{"compound": "BaAuCmSe₃", "space_group": "Cmcm", "method": "r2SCAN+rVV10", "average net Bader charge per Ba atom [e]": 1.46, "average net Bader charge per Au atom [e]": -0.22, "average Bader charge of Cm [e]": 1.76, "average net Bader charge per Se atom [e]": -1.00}
{"compound": "mercury manganese selenide HgMnSe₂", "space_group": "R3̄m", "method": "r2SCAN+rVV10", "average net Bader charge per Hg atom [e]": 0.07, "average net Bader charge per Mn atom [e]": 1.15, "average net Bader charge per Se atom [e]": -0.61}